DFT results

compound  symmetry  case  functional  remark  energy relative to the R-3m order with 25% unlike pairs [meV/atom]
ordered PbS0.5Te0.5  R3m, #160  R3m order with 38% unlike pairs  DFT (LDA)  doubtful: it includes the strain energy of another functional's geometry  -0.424